Calculated properties

* clean monoclinic HfO2(-111) surface, Cl atom (in Cl3Zr; bonded to Zr) of the adsorbed product of the step ZrCl4 → ZrCl3* + Cl*, adsorption density 0.76 nm⁻²: HSE06 ΔSCF on r2SCAN+rVV10 geometries (remark: not checked against measurements; the product may have lower forms) core-level Cl 2p3/2 binding-energy shift (relative to Cl bonded to Zr in gaseous ZrCl4) -2.06 eV
* bare Ta(110), Cl atom (in ClW; bonded to W) of reacted WCl5 (split into ClW (on Ta) and 4 × Cl (on Ta)), coverage 0.81 per nm²: PBEsol ΔSCF on r2SCAN+rVV10 geometries (remark: not checked against measurements; other products may be lower) core-level Cl 2p3/2 binding-energy shift (relative to Cl bonded to H in gaseous HCl, after adding the adsorbate-free surface's work function) -4.22 eV
* Mo(110) surface with a 1/2 ML (2×1) oxygen overlayer in threefold sites, Cl atom (bonded to Ta; Cl-Ta 2.26 Å; one of 2 alike) of intact adsorbed TaCl5, adsorption density 0.89 nm⁻²: PBEsol ΔSCF on r2SCAN+rVV10 geometries (remark: not checked against measurements; at best metastable, as a reacted form is lower) core-level Cl 2p3/2 binding-energy shift (relative to Cl bonded to Ta in gaseous TaCl5, a mean over 5 such atoms, after adding the adsorbate-free surface's work function) -1.89 eV
* clean Si0.5Ge0.5(100)-p(2×2) with buckled dimers, Cl atom (bonded to Al, and to Si of the surface) of intact adsorbed AlMe2Cl, adsorption density 0.82 nm⁻²: HSE06 ΔSCF on r2SCAN+rVV10 geometries (remark: not checked against measurements; one random arrangement of the alloy; at best metastable, as a reacted form is lower) core-level Cl 2p3/2 binding-energy shift (relative to Cl bonded to Al in gaseous AlMe2Cl) -0.93 eV
* pristine p(2×2)-reconstructed Ge(100) with buckled dimers, Cl atom (in Cl3Zr; bonded to Zr, and to Ge of the surface) of the adsorbed product of the step ZrCl4 → ZrCl3* + Cl*, adsorption density 0.78 nm⁻²: r2SCAN ΔSCF on r2SCAN+rVV10 geometries (remark: not checked against measurements; the product may have lower forms) core-level Cl 2p3/2 binding-energy shift (relative to Cl bonded to Zr in gaseous ZrCl4) -2.57 eV, initial-state part of the Cl 2p3/2 shift (relative to Cl bonded to Zr in gaseous ZrCl4) -0.28 eV, final-state (screening) part of the Cl 2p3/2 shift (relative to Cl bonded to Zr in gaseous ZrCl4) -2.29 eV
* W(110) surface with a 1/2 ML (2×1) oxygen overlayer in threefold sites, Cl atom (in Cl3Ti; bonded to Ti) of the adsorbed product of the step TiCl4 → TiCl3* + Cl*, adsorption density 0.88 nm⁻²: r2SCAN ΔSCF on r2SCAN+rVV10 geometries (remark: not checked against measurements; the product may have lower forms) core-level Cl 2p3/2 binding-energy shift (relative to Cl bonded to Ti in gaseous TiCl4, after adding the adsorbate-free surface's work function) -2.69 eV, initial-state part of the Cl 2p3/2 shift (relative to Cl bonded to Ti in gaseous TiCl4, after adding the adsorbate-free surface's work function) -0.76 eV, final-state (screening) part of the Cl 2p3/2 shift (relative to Cl bonded to Ti in gaseous TiCl4, after adding the adsorbate-free surface's work function) -1.93 eV
* bare CoSi2(111), ending in a Si-Co-Si trilayer, Cl atom (bonded to W, and to Si of the surface; one of 2 alike) of intact adsorbed WOCl4, coverage 0.91 per nm²: r2SCAN ΔSCF on r2SCAN+rVV10 geometries (remark: not checked against measurements; partly dissociated, with a bond stretched by over 18%; at best metastable, as a reacted form is lower) core-level Cl 2p3/2 binding-energy shift (relative to Cl bonded to W in gaseous WOCl4, after adding the adsorbate-free surface's work function) -2.03 eV, initial-state part of the Cl 2p3/2 shift (relative to Cl bonded to W in gaseous WOCl4, after adding the adsorbate-free surface's work function) 0.43 eV, final-state (screening) part of the Cl 2p3/2 shift (relative to Cl bonded to W in gaseous WOCl4, after adding the adsorbate-free surface's work function) -2.46 eV
* clean (001)-oriented C54 TiSi2 surface, Cl atom (bonded to Ti of the surface; one of 2 alike) of reacted MoOCl4 (split into Cl2Mo (on Si and Ti), O (on Si and Ti) and 2 × Cl (on Ti)), adsorption density 0.64 nm⁻²: RPBE ΔSCF on r2SCAN+rVV10 geometries (remark: not checked against measurements; the thin slab distorts; the surface is metastable, as it has a lower form; other products may be lower) core-level Cl 2p3/2 binding-energy shift (relative to Cl bonded to Mo in gaseous MoOCl4, after adding the adsorbate-free surface's work function) -4.08 eV
* hydroxylated wurtzite ZnO(0001), with 5.6 bridging OH per nm², Cl atom (bonded to Hf) of intact adsorbed HfCl4, coverage 0.92 per nm²: r2SCAN ΔSCF on r2SCAN+rVV10 geometries (remark: not checked against measurements; the slab has an unscreened polarization field; a bond of the surface opens) core-level Cl 2p3/2 binding-energy shift (relative to Cl bonded to Hf in gaseous HfCl4) -3.58 eV, initial-state part of the Cl 2p3/2 shift (relative to Cl bonded to Hf in gaseous HfCl4) -2.57 eV, final-state (screening) part of the Cl 2p3/2 shift (relative to Cl bonded to Hf in gaseous HfCl4) -1.01 eV
* Ir(111), with a quarter layer of O in fcc hollows (2×2), Cl atom (bonded to P; one of 3 alike) of intact adsorbed PCl3, coverage 0.98 per nm²: RPBE ΔSCF on r2SCAN+rVV10 geometries (remark: not checked against measurements; at best metastable, as a reacted form is lower) core-level Cl 2p3/2 binding-energy shift (relative to Cl bonded to P in gaseous PCl3, after adding the adsorbate-free surface's work function) -1.73 eV
* clean Al(111), Cl atom (in AlCl2; bonded to Al, and to Al of the surface) of the adsorbed product of the step AlCl3 → AlCl2* + Cl*, adsorption density 0.91 nm⁻²: r2SCAN ΔSCF on r2SCAN+rVV10 geometries (remark: not checked against measurements; the product may have lower forms) core-level Cl 2p3/2 binding-energy shift (relative to Cl bonded to Al in gaseous AlCl3, after adding the adsorbate-free surface's work function) -3.22 eV, initial-state part of the Cl 2p3/2 shift (relative to Cl bonded to Al in gaseous AlCl3, after adding the adsorbate-free surface's work function) -0.33 eV, final-state (screening) part of the Cl 2p3/2 shift (relative to Cl bonded to Al in gaseous AlCl3, after adding the adsorbate-free surface's work function) -2.89 eV
* clean Rh(111), Cl atom (bonded to Mo, and to Rh of the surface; one of 2 alike) of intact adsorbed MoCl5, adsorption density 1.01 nm⁻²: r2SCAN ΔSCF on r2SCAN+rVV10 geometries (remark: not checked against measurements; includes a rearrangement of the slab) core-level Cl 2p3/2 binding-energy shift (relative to Cl bonded to H in gaseous HCl, after adding the adsorbate-free surface's work function) -3.86 eV, initial-state part of the Cl 2p3/2 shift (relative to Cl bonded to H in gaseous HCl, after adding the adsorbate-free surface's work function) 0.57 eV, final-state (screening) part of the Cl 2p3/2 shift (relative to Cl bonded to H in gaseous HCl, after adding the adsorbate-free surface's work function) -4.43 eV
* clean RuAl(110), Cl atom (in Cl3Nb; bonded to Nb, and to Ru of the surface) of reacted NbCl5 (split into Cl3Nb (on Al and Ru) and 2 × Cl (on Al and Ru)), adsorption density 1.00 nm⁻²: RPBE ΔSCF on r2SCAN+rVV10 geometries (remark: not checked against measurements; other products may be lower) core-level Cl 2p3/2 binding-energy shift (relative to Cl bonded to Nb in gaseous NbCl5, a mean over 5 such atoms, after adding the adsorbate-free surface's work function) -2.35 eV
* Si(100)-(2×1) with every dimer capped by one OH and one H, the OH groups aligned on one side of the row, Cl atom (in Cl2S, which has no bond to the surface; bonded to S; one of 2 alike) of reacted SOCl2 (split into Cl2S (with no bond to the surface) and O (on Si)), adsorption density 0.85 nm⁻²: HSE06 ΔSCF on r2SCAN+rVV10 geometries (remark: not checked against measurements; the surface is metastable, as it has a lower form; other products may be lower; less sure, as electrons probably drifted into a level that the hole pulls down) core-level Cl 2p3/2 binding-energy shift (relative to Cl bonded to S in gaseous SOCl2) -1.67 eV
* clean Co(0001), Cl atom (bonded to 3 Co of the surface) of the adsorbed product of the step MoO2Cl2 → MoO2Cl* + Cl*, adsorption density 1.19 nm⁻²: r2SCAN ΔSCF on r2SCAN+rVV10 geometries (remark: not checked against measurements; the product may have lower forms) core-level Cl 2p3/2 binding-energy shift (relative to Cl bonded to Mo in gaseous MoO2Cl2, after adding the adsorbate-free surface's work function) -2.92 eV, initial-state part of the Cl 2p3/2 shift (relative to Cl bonded to Mo in gaseous MoO2Cl2, after adding the adsorbate-free surface's work function) -0.07 eV, final-state (screening) part of the Cl 2p3/2 shift (relative to Cl bonded to Mo in gaseous MoO2Cl2, after adding the adsorbate-free surface's work function) -2.85 eV
* clean GaN(10-10), Cl atom (bonded to Si; Cl-Si 2.09 Å; one of 2 alike) of intact adsorbed Si2Cl6, adsorption density 1.01 nm⁻²: PBEsol ΔSCF on r2SCAN+rVV10 geometries (remark: not checked against measurements; partly dissociated, with a bond stretched by over 18%; at best metastable, as a reacted form is lower) core-level Cl 2p3/2 binding-energy shift (relative to Cl bonded to Si in gaseous Si2Cl6) -1.82 eV
* bare β-Si3N4(10-10), Cl atom (bonded to Hf; one of 2 alike) of intact adsorbed HfCl4, coverage 0.76 per nm²: r2SCAN ΔSCF on r2SCAN+rVV10 geometries (remark: not checked against measurements; partly dissociated, with a bond stretched by over 18%; at best metastable, as a reacted form is lower) core-level Cl 2p3/2 binding-energy shift (relative to Cl bonded to Hf in gaseous HfCl4) -1.04 eV, initial-state part of the Cl 2p3/2 shift (relative to Cl bonded to Hf in gaseous HfCl4) 0.29 eV, final-state (screening) part of the Cl 2p3/2 shift (relative to Cl bonded to Hf in gaseous HfCl4) -1.33 eV
* (2×2)-O_hcp/Ru(0001) at θ_O = 0.25, Cl atom (bonded to Ta; one of 2 alike) of intact adsorbed TaCl5, adsorption density 0.99 nm⁻²: r2SCAN ΔSCF on r2SCAN+rVV10 geometries (remark: not checked against measurements) core-level Cl 2p3/2 binding-energy shift (relative to Cl bonded to Ta in gaseous TaCl5, a mean over 5 such atoms, after adding the adsorbate-free surface's work function) -2.86 eV, initial-state part of the Cl 2p3/2 shift (relative to Cl bonded to Ta in gaseous TaCl5, a mean over 5 such atoms, after adding the adsorbate-free surface's work function) -0.83 eV, final-state (screening) part of the Cl 2p3/2 shift (relative to Cl bonded to Ta in gaseous TaCl5, a mean over 5 such atoms, after adding the adsorbate-free surface's work function) -2.03 eV
* clean TiN(100), Cl atom (bonded to W, and to Ti of the surface; one of 4 alike) of intact adsorbed WCl5, adsorption density 0.86 nm⁻²: r2SCAN ΔSCF on r2SCAN+rVV10 geometries (remark: not checked against measurements) core-level Cl 2p3/2 binding-energy shift (relative to Cl bonded to H in gaseous HCl, after adding the adsorbate-free surface's work function) -5.49 eV, initial-state part of the Cl 2p3/2 shift (relative to Cl bonded to H in gaseous HCl, after adding the adsorbate-free surface's work function) -1.69 eV, final-state (screening) part of the Cl 2p3/2 shift (relative to Cl bonded to H in gaseous HCl, after adding the adsorbate-free surface's work function) -3.80 eV
* bare NiSi(010), in the setting Pnma, whose b is the shortest axis, Cl atom (in Cl3Nb; bonded to Nb, and to Si of the surface; Cl-Nb 2.91 Å, Cl-surface Si 2.13 Å) of reacted NbCl5 (split into Cl3Nb (on Ni and Si), Cl (on Si) and Cl (on Ni and Si)), coverage 0.89 per nm²: PBEsol ΔSCF on r2SCAN+rVV10 geometries (remark: not checked against measurements; the thin slab distorts; the surface is metastable, as it has a lower form; other products may be lower) core-level Cl 2p3/2 binding-energy shift (relative to Cl bonded to Nb in gaseous NbCl5, a mean over 5 such atoms, after adding the adsorbate-free surface's work function) -2.47 eV
* amorphous Al2O3 surface with F at an areal density of 7.2 atoms/nm², Cl atom (bonded to Ta, and to Al of the surface; Cl-Ta 2.62 Å, Cl-surface Al 2.19 Å) of intact adsorbed TaCl5, adsorption density 0.90 nm⁻²: PBEsol ΔSCF on r2SCAN+rVV10 geometries (remark: not checked against measurements; one small patch, and a learned potential made the glass; the surface is metastable, as it has a lower form; a bond of the surface opens) core-level Cl 2p3/2 binding-energy shift (relative to Cl bonded to Ta in gaseous TaCl5, a mean over 5 such atoms) 0.01 eV
* low-cristobalite SiO2 (101) facet terminated by single silanols at 4.9/nm², Cl atom (in Cl4Ta; bonded to Ta) of the adsorbed product of the step O-H* + TaCl5 → O-TaCl4* + HCl, adsorption density 0.61 nm⁻²: r2SCAN ΔSCF on r2SCAN+rVV10 geometries (remark: not checked against measurements; the product may have lower forms) core-level Cl 2p3/2 binding-energy shift (relative to Cl bonded to Ta in gaseous TaCl5, a mean over 5 such atoms) -0.58 eV, initial-state part of the Cl 2p3/2 shift (relative to Cl bonded to Ta in gaseous TaCl5, a mean over 5 such atoms) 0.02 eV, final-state (screening) part of the Cl 2p3/2 shift (relative to Cl bonded to Ta in gaseous TaCl5, a mean over 5 such atoms) -0.60 eV
* clean Cu2O(111), Cl atom (bonded to Cu of the surface) of reacted SiMe3Cl (split into C3H9Si (on Cu and O) and Cl (on Cu)), adsorption density 0.81 nm⁻²: PBEsol ΔSCF on r2SCAN+rVV10 geometries (remark: not checked against measurements; another termination may be more stable; the surface is metastable, as it has a lower form; includes a rearrangement of the slab; other products may be lower) core-level Cl 2p3/2 binding-energy shift (relative to Cl bonded to Si in gaseous SiMe3Cl) -2.12 eV
* hydroxyl-terminated beta-Ga2O3 (010) surface carrying 5.8 OH/nm² at terminal sites and 5.8 OH/nm² at bridging sites, Cl atom (bonded to Ga of the surface; accepting 3 H bonds from O) of reacted HCl (split into Cl (on Ga) and H (on O)), adsorption density 0.73 nm⁻²: PBEsol ΔSCF on r2SCAN+rVV10 geometries (remark: not checked against measurements; other products may be lower) core-level Cl 2p3/2 binding-energy shift (relative to Cl bonded to H in gaseous HCl) -4.01 eV